Relaxed structures from a DFT study of PF3 adsorbed on Ni-terminated δ-Ni2Si(100) (axes b < a < c) precovered with 1.9 PF3 per nm²

They can include metastable forms and reference structures, such as a clean host or a free molecule. Learned potentials proposed many of the starting structures, and made any amorphous part.

A slab (F9Ni48P3Si24), relaxed in rev-vdW-DF2 with the first 32 atoms held:
84
Lattice="10.2355 0 0 -0.551 10.2207 0 0 0 22.5" pbc="T T F"
Ni 0.311 1.679 6
Ni 7.85 4.234 6
Ni 5.154 6.789 6
Ni 2.457 9.344 6
Ni 4.737 0.949 6.646
Ni 2.041 3.504 6.646
Ni 9.58 6.059 6.646
Ni 6.883 8.614 6.646
Si 9.008 0.055 6.872
Si 6.311 2.61 6.872
Si 3.615 5.165 6.872
Si 0.918 7.72 6.872
Si 2.542 1.332 7.232
Si -0.155 3.887 7.232
Si 7.384 6.443 7.232
Si 4.687 8.998 7.232
Ni 8.507 2.226 7.459
Ni 5.81 4.782 7.459
Ni 3.114 7.337 7.459
Ni 0.417 9.892 7.459
Ni 6.777 0.401 8.104
Ni 4.081 2.956 8.104
Ni 1.384 5.511 8.104
Ni 8.923 8.067 8.104
Ni 0.762 2.154 8.508
Ni 8.3 4.709 8.508
Ni 5.604 7.264 8.508
Ni 2.907 9.819 8.508
Ni 9.268 0.329 9.154
Ni 6.571 2.884 9.154
Ni 3.874 5.439 9.154
Ni 1.178 7.994 9.154
Si 4.992 1.221 9.303
Si 2.299 3.773 9.303
Si 9.838 6.334 9.321
Si 7.143 8.887 9.32
Si 8.727 2.459 9.795
Si 6.039 5.023 9.782
Si 3.334 7.569 9.795
Si 0.636 10.123 9.794
Ni 2.772 1.575 9.903
Ni 0.077 4.133 9.906
Ni 7.617 6.688 9.921
Ni 4.92 9.242 9.906
Ni 4.502 3.401 10.531
Ni 7.175 0.839 10.574
Ni 1.8 5.932 10.574
Ni 9.326 8.492 10.571
Ni 0.345 1.712 11.05
Ni 7.887 4.274 11.054
Ni 5.191 6.827 11.055
Ni 2.488 9.379 11.051
Ni 4.71 0.928 11.518
Ni 2.022 3.475 11.518
Ni 9.569 6.041 11.543
Ni 6.865 8.603 11.542
Si 2.519 1.308 12.224
Ni 8.488 2.206 12.246
Si 6.247 2.546 12.183
Si -0.168 3.873 12.22
Ni 5.79 4.759 12.241
Si 3.555 5.098 12.184
Si 7.379 6.437 12.241
Ni 3.094 7.316 12.245
Si 0.857 7.642 12.213
Si 4.673 8.984 12.219
Ni 0.389 9.863 12.236
Si 8.382 10.21 12.212
Ni 4.042 2.915 12.861
Ni 6.72 0.382 12.96
Ni 1.368 5.453 12.959
Ni 8.902 8.045 12.97
P 6.33 0.524 14.995
P 1.531 5.074 14.994
P 9.018 8.17 15.04
F 4.91 1.087 15.413
F 2.168 3.686 15.415
F 0.177 7.923 15.742
F 8.694 9.55 15.739
F 7.204 1.452 15.921
F 0.241 4.996 15.899
F 2.412 5.996 15.919
F 5.767 9.451 15.899
F 8.138 7.242 15.961

A slab (F9Ni48P3Si24), relaxed in rev-vdW-DF2 with the first 32 atoms held:
84
Lattice="10.2355 0 0 -0.551 10.2207 0 0 0 22.5" pbc="T T F"
Ni 0.311 1.679 6
Ni 7.85 4.234 6
Ni 5.154 6.789 6
Ni 2.457 9.344 6
Ni 4.737 0.949 6.646
Ni 2.041 3.504 6.646
Ni 9.58 6.059 6.646
Ni 6.883 8.614 6.646
Si 9.008 0.055 6.872
Si 6.311 2.61 6.872
Si 3.615 5.165 6.872
Si 0.918 7.72 6.872
Si 2.542 1.332 7.232
Si -0.155 3.887 7.232
Si 7.384 6.443 7.232
Si 4.687 8.998 7.232
Ni 8.507 2.226 7.459
Ni 5.81 4.782 7.459
Ni 3.114 7.337 7.459
Ni 0.417 9.892 7.459
Ni 6.777 0.401 8.104
Ni 4.081 2.956 8.104
Ni 1.384 5.511 8.104
Ni 8.923 8.067 8.104
Ni 0.762 2.154 8.508
Ni 8.3 4.709 8.508
Ni 5.604 7.264 8.508
Ni 2.907 9.819 8.508
Ni 9.268 0.329 9.154
Ni 6.571 2.884 9.154
Ni 3.874 5.439 9.154
Ni 1.178 7.994 9.154
Si 4.992 1.221 9.302
Si 2.299 3.773 9.302
Si 9.839 6.334 9.321
Si 7.143 8.888 9.321
Si 8.727 2.459 9.795
Si 6.039 5.023 9.782
Si 3.334 7.569 9.795
Si 0.635 10.122 9.795
Ni 2.772 1.575 9.903
Ni 0.077 4.133 9.906
Ni 7.617 6.688 9.92
Ni 4.92 9.242 9.906
Ni 4.502 3.401 10.531
Ni 7.175 0.839 10.574
Ni 1.8 5.932 10.574
Ni 9.326 8.492 10.572
Ni 0.345 1.711 11.051
Ni 7.887 4.274 11.054
Ni 5.192 6.828 11.054
Ni 2.487 9.38 11.051
Ni 4.709 0.928 11.517
Ni 2.021 3.475 11.517
Ni 9.57 6.04 11.543
Ni 6.865 8.604 11.543
Si 2.518 1.308 12.223
Ni 8.489 2.206 12.245
Si 6.248 2.547 12.179
Si -0.167 3.873 12.221
Ni 5.79 4.76 12.241
Si 3.555 5.098 12.179
Si 7.379 6.437 12.238
Ni 3.094 7.317 12.245
Si 0.856 7.642 12.215
Si 4.673 8.985 12.22
Ni 0.388 9.862 12.238
Si 8.382 10.209 12.217
Ni 4.042 2.916 12.86
Ni 6.72 0.384 12.96
Ni 1.37 5.454 12.96
Ni 8.9 8.042 12.969
P 6.332 0.549 14.994
P 1.558 5.082 14.994
P 8.992 8.135 15.041
F 4.93 1.16 15.406
F 2.238 3.712 15.41
F 0.144 7.887 15.757
F 8.645 9.498 15.763
F 7.233 1.455 15.915
F 0.28 4.968 15.912
F 2.423 6.029 15.908
F 8.108 7.18 15.932
F 5.726 9.484 15.907

A slab (F9Ni48P3Si24), relaxed in rev-vdW-DF2 with the first 32 atoms held:
84
Lattice="10.2355 0 0 -0.551 10.2207 0 0 0 22.5" pbc="T T F"
Ni 0.311 1.679 6
Ni 7.85 4.234 6
Ni 5.154 6.789 6
Ni 2.457 9.344 6
Ni 4.737 0.949 6.646
Ni 2.041 3.504 6.646
Ni 9.58 6.059 6.646
Ni 6.883 8.614 6.646
Si 9.008 0.055 6.872
Si 6.311 2.61 6.872
Si 3.615 5.165 6.872
Si 0.918 7.72 6.872
Si 2.542 1.332 7.232
Si -0.155 3.887 7.232
Si 7.384 6.443 7.232
Si 4.687 8.998 7.232
Ni 8.507 2.226 7.459
Ni 5.81 4.782 7.459
Ni 3.114 7.337 7.459
Ni 0.417 9.892 7.459
Ni 6.777 0.401 8.104
Ni 4.081 2.956 8.104
Ni 1.384 5.511 8.104
Ni 8.923 8.067 8.104
Ni 0.762 2.154 8.508
Ni 8.3 4.709 8.508
Ni 5.604 7.264 8.508
Ni 2.907 9.819 8.508
Ni 9.268 0.329 9.154
Ni 6.571 2.884 9.154
Ni 3.874 5.439 9.154
Ni 1.178 7.994 9.154
Si 4.992 1.221 9.303
Si 2.299 3.773 9.303
Si 9.838 6.334 9.321
Si 7.143 8.887 9.321
Si 8.727 2.459 9.795
Si 6.039 5.023 9.782
Si 3.334 7.569 9.795
Si 0.636 10.123 9.794
Ni 2.772 1.575 9.903
Ni 0.077 4.133 9.906
Ni 7.617 6.688 9.921
Ni 4.92 9.242 9.906
Ni 4.502 3.401 10.531
Ni 7.175 0.839 10.574
Ni 1.8 5.932 10.574
Ni 9.326 8.492 10.571
Ni 0.345 1.712 11.05
Ni 7.887 4.274 11.054
Ni 5.192 6.828 11.054
Ni 2.488 9.38 11.05
Ni 4.71 0.928 11.518
Ni 2.022 3.475 11.518
Ni 9.57 6.041 11.543
Ni 6.865 8.603 11.543
Si 2.519 1.308 12.224
Ni 8.488 2.206 12.245
Si 6.248 2.547 12.182
Si -0.167 3.873 12.22
Ni 5.79 4.76 12.241
Si 3.555 5.098 12.181
Si 7.379 6.438 12.241
Ni 3.095 7.317 12.245
Si 0.857 7.642 12.212
Si 4.674 8.985 12.22
Ni 0.389 9.863 12.237
Si 8.382 10.21 12.212
Ni 4.042 2.916 12.86
Ni 6.721 0.383 12.959
Ni 1.369 5.454 12.959
Ni 8.902 8.045 12.97
P 6.334 0.534 14.994
P 1.544 5.077 14.994
P 9.016 8.164 15.04
F 4.917 1.106 15.412
F 2.192 3.694 15.412
F 0.175 7.915 15.742
F 8.69 9.542 15.743
F 7.214 1.462 15.915
F 0.259 4.99 15.906
F 2.423 6.006 15.913
F 5.766 9.466 15.904
F 8.135 7.232 15.957

A slab (F9Ni48P3Si24), relaxed in rev-vdW-DF2 with the first 32 atoms held:
84
Lattice="10.2355 0 0 -0.551 10.2207 0 0 0 22.5" pbc="T T F"
Ni 0.311 1.679 6
Ni 7.85 4.234 6
Ni 5.154 6.789 6
Ni 2.457 9.344 6
Ni 4.737 0.949 6.646
Ni 2.041 3.504 6.646
Ni 9.58 6.059 6.646
Ni 6.883 8.614 6.646
Si 9.008 0.055 6.872
Si 6.311 2.61 6.872
Si 3.615 5.165 6.872
Si 0.918 7.72 6.872
Si 2.542 1.332 7.232
Si -0.155 3.887 7.232
Si 7.384 6.443 7.232
Si 4.687 8.998 7.232
Ni 8.507 2.226 7.459
Ni 5.81 4.782 7.459
Ni 3.114 7.337 7.459
Ni 0.417 9.892 7.459
Ni 6.777 0.401 8.104
Ni 4.081 2.956 8.104
Ni 1.384 5.511 8.104
Ni 8.923 8.067 8.104
Ni 0.762 2.154 8.508
Ni 8.3 4.709 8.508
Ni 5.604 7.264 8.508
Ni 2.907 9.819 8.508
Ni 9.268 0.329 9.154
Ni 6.571 2.884 9.154
Ni 3.874 5.439 9.154
Ni 1.178 7.994 9.154
Si 4.991 1.22 9.306
Si 2.298 3.772 9.306
Si 9.841 6.333 9.32
Si 7.142 8.89 9.32
Si 8.729 2.457 9.795
Si 6.042 5.026 9.777
Si 3.332 7.571 9.795
Si 0.633 10.12 9.799
Ni 2.77 1.574 9.909
Ni 0.077 4.13 9.908
Ni 7.621 6.692 9.912
Ni 4.917 9.242 9.907
Ni 4.503 3.402 10.526
Ni 7.179 0.836 10.573
Ni 1.797 5.936 10.573
Ni 9.323 8.49 10.578
Ni 0.345 1.707 11.052
Ni 7.892 4.274 11.051
Ni 5.191 6.833 11.051
Ni 2.484 9.379 11.052
Ni 4.706 0.926 11.523
Ni 2.019 3.472 11.524
Ni 9.58 6.037 11.54
Ni 6.861 8.613 11.54
Si 6.252 2.552 12.138
Si 3.56 5.103 12.139
Si 2.517 1.306 12.237
Ni 8.492 2.206 12.246
Si -0.161 3.873 12.228
Ni 5.791 4.762 12.232
Si 7.375 6.433 12.213
Ni 3.094 7.321 12.246
Si 4.673 8.991 12.227
Ni 0.382 9.856 12.243
Si 0.852 7.638 12.254
Si 8.378 10.205 12.256
Ni 4.045 2.918 12.852
Ni 6.717 0.4 12.964
Ni 1.387 5.453 12.965
Ni 8.882 8.023 12.965
P 6.428 0.651 15.009
P 1.655 5.202 15.012
P 8.697 7.835 15.019
F 5.673 1.96 15.485
F 3.009 4.54 15.498
F 8.997 6.432 15.683
F 7.278 8.063 15.677
F 0.675 4.288 15.844
F 5.017 9.836 15.829
F 7.664 0.755 15.983
F 1.678 6.456 15.971
F 9.545 8.734 15.995

A slab (F9Ni48P3Si24), relaxed in rev-vdW-DF2 with the first 32 atoms held:
84
Lattice="10.2355 0 0 -0.551 10.2207 0 0 0 22.5" pbc="T T F"
Ni 0.311 1.679 6
Ni 7.85 4.234 6
Ni 5.154 6.789 6
Ni 2.457 9.344 6
Ni 4.737 0.949 6.646
Ni 2.041 3.504 6.646
Ni 9.58 6.059 6.646
Ni 6.883 8.614 6.646
Si 9.008 0.055 6.872
Si 6.311 2.61 6.872
Si 3.615 5.165 6.872
Si 0.918 7.72 6.872
Si 2.542 1.332 7.232
Si -0.155 3.887 7.232
Si 7.384 6.443 7.232
Si 4.687 8.998 7.232
Ni 8.507 2.226 7.459
Ni 5.81 4.782 7.459
Ni 3.114 7.337 7.459
Ni 0.417 9.892 7.459
Ni 6.777 0.401 8.104
Ni 4.081 2.956 8.104
Ni 1.384 5.511 8.104
Ni 8.923 8.067 8.104
Ni 0.762 2.154 8.508
Ni 8.3 4.709 8.508
Ni 5.604 7.264 8.508
Ni 2.907 9.819 8.508
Ni 9.268 0.329 9.154
Ni 6.571 2.884 9.154
Ni 3.874 5.439 9.154
Ni 1.178 7.994 9.154
Si 4.991 1.22 9.305
Si 2.298 3.772 9.305
Si 9.841 6.333 9.32
Si 7.143 8.89 9.32
Si 8.729 2.457 9.795
Si 6.042 5.026 9.777
Si 3.332 7.571 9.795
Si 0.633 10.12 9.799
Ni 2.771 1.573 9.909
Ni 0.077 4.13 9.907
Ni 7.621 6.692 9.912
Ni 4.918 9.242 9.907
Ni 4.503 3.402 10.527
Ni 7.179 0.836 10.573
Ni 1.797 5.936 10.573
Ni 9.324 8.49 10.578
Ni 0.345 1.707 11.053
Ni 7.892 4.274 11.051
Ni 5.191 6.833 11.051
Ni 2.484 9.379 11.053
Ni 4.706 0.925 11.522
Ni 2.019 3.471 11.522
Ni 9.58 6.037 11.54
Ni 6.861 8.613 11.54
Si 6.252 2.552 12.137
Si 3.56 5.103 12.136
Si 2.517 1.306 12.235
Ni 8.492 2.206 12.247
Si -0.162 3.872 12.226
Ni 5.792 4.762 12.233
Si 7.375 6.433 12.213
Ni 3.094 7.321 12.247
Si 4.673 8.99 12.226
Ni 0.383 9.855 12.244
Si 0.853 7.637 12.256
Si 8.378 10.205 12.256
Ni 4.045 2.918 12.853
Ni 6.716 0.4 12.964
Ni 1.386 5.45 12.964
Ni 8.882 8.023 12.966
P 6.414 0.652 15.006
P 1.656 5.16 15.006
P 8.701 7.83 15.02
F 5.643 1.955 15.474
F 3 4.459 15.471
F 9.004 6.426 15.679
F 7.284 8.056 15.681
F 0.663 4.247 15.823
F 5.006 9.831 15.823
F 7.642 0.77 15.99
F 1.71 6.391 15.991
F 9.552 8.726 15.998
